DFT results

[optB88-vdW] Zr4NbZn3 in P4/mmm: DOS within ~0.4 eV of EF = 0.899 states/eV per atom
[HISS] AuNiSn3(001) slab in P2_1/c, film 8.4 angstroms in thickness: DOS within ~0.2 eV of EF = 0.250 states/eV per atom
[DFT (LDA)] Al2CuPt3 in P4/mmm: DOS within ~0.2 eV of EF = 0.323 states/eV per atom
[HSE12] Mg3Se2Te in Cm: calculated bandgap energy = 2.75 eV
[DFT-PBEsol] ordered Cd0.4Zn0.6S0.8Se0.2 in Imm2: volume per atom = 21.9 A^3/atom
[rev-vdW-DF2] Al3CuNi3Pt in P4mm, Fe_{Pt} center, site fraction 1/4: DOS within ~0.4 eV of EF = 0.491 states/eV per atom, spin polarisation of the electronic states near the Fermi level = -14.81 %, total spin moment ms of the cell = 2.207 Bohr magnetons, maximum site-projected spin moment = 2.223 Bohr magnetons
[r²SCAN-L] Al2InZr in I-4m2: DOS within ~0.2 eV of EF = 0.328 states/eV per atom, Fermi velocity averaged over the Fermi surface = 6.373 10⁵ m/s
[vdW-DF-cx] A15 V3Ir in Pm-3n: DOS within ~0.4 eV of EF = 0.827 states/eV per atom
[DFT (LDA)] Ca2N3Nb(110) slab in C2/c, film 10.8 angstroms in thickness: ionization potential = 2.24 eV
[DFT-r2SCAN] Ag4Al3 in Immm, Vac_{Ag} (q = 0) center (next to 7 Ag and 5 Al), 35-site supercell: DOS within ~0.4 eV of EF = 0.270 states/eV per atom
[DFT-r2SCAN] TaNbWAl9 in Fmm2, Cd substituting for Al (next to 8 Al, 2 Nb, 1 Ta and 1 W), 1 in 27: DOS within ~0.4 eV of EF = 0.245 states/eV per atom
[DFT-PBEsol] LaSi3Ta in P6_3/mmc: C33 = 230.6 GPa, C44 = 85.81 GPa, Poisson's ratio (Hill) = 0.228, speed of sound (longitudinal, polycrystalline) = 5.856 km/s, polycrystalline shear wave velocity = 3.478 km/s, Debye temperature (elastic) = 430.5 K
[DFT-r2SCAN] Au2CuSc3 in P4/mmm: lattice parameter a = 3.338 Å, cell parameter along the c axis = 10.01 Å, theoretical density = 8.823 g cm⁻³, average nearest-neighbor distance = 2.876 Å, shortest nearest-neighbor distance = 2.837 Å
[DFT-r2SCAN] SnGe2Si3C2 in Cm: theoretical density = 4.563 g cm⁻³, average nearest-neighbor distance = 2.162 Å, lattice parameter a = 7.300 Å, length of lattice vector b = 7.170 Å, cell parameter along the c axis = 10.97 Å, β (conventional cell) = 109.4 °
[DFT-r2SCAN] Y5Sc4Rh4 in I4/m, (110) surface, 8.3 Å film: work function Φ = 2.88 eV
[DFT-r2SCAN] AuCu2 in P63/mmc, neutral Cu vacancy (12-fold site), 36-atom cell, Cu-rich: defect formation enthalpy ΔHf = 0.44 eV
[DFT-HSE06] LiCdPSe4 in I-4, (100) surface, 9.3 Å film: ionization potential = 6.47 eV
[DFT-PBEsol] CaCu2O3 in Pmmn, H_{O} center (4-fold site), 16.7% H doping: DOS within ~0.4 eV of EF = 0.227 states/eV per atom
[HSEsol] Cs4TeHI in I4mm, (100) surface, 8.5 Å film: ionization potential = 2.93 eV
[AM05] LiNbFeSn in F-43m, Co substituting for Fe, 1 in 8 (remark: doubtful): total spin moment ms of the cell = 0.301 Bohr magnetons, maximum site-projected spin moment = 0.093 Bohr magnetons
[DFT-HSE06] CaLaP2Pd5 in P4/mmm, Ba_{Ca} center, site fraction 1/4: DOS within ~0.4 eV of EF = 0.190 states/eV per atom
[HSE03] trirutile O6Ta2V, Ru_{Ta} center, site fraction 1/8 (remark: not the ground state; doubtful: the run may have ended in a false, metastable or unconverged electronic or spin state): calculated largest Eg near the Fermi energy = 0.549 eV, calculated energy separation between the highest filled and lowest empty states = 0.000 eV, maximum site-projected spin moment = 1.973 Bohr magnetons
[r²SCAN+SOC] ordered Hf0.5Zr0.25Ti0.25Te2, Vac_{Hf} (q = 0) center in a sheet, 36-atom supercell, referenced to the pure elements (remark: doubtful: it includes the strain energy of another functional's geometry): defect formation enthalpy ΔHf = 4.75 eV
[MS-PBEl] Hf3PtS4Te4 in P2/m, nanosheet, 1-layer: DOS within ~0.2 eV of EF = 0.267 states/eV per atom